HSE predicts that hexagonal Mg₃PN₃ (P6₃/mmc, #194) (at 6 gigapascals) has a V/N of 12 Å³ per atom.

optB88-vdW predicts that tetragonal Co₄AgPd (P4/mmm, #123) (remark: doubtful: it includes the strain energy of another functional's geometry) has a formation enthalpy of 0.2 eV per atom.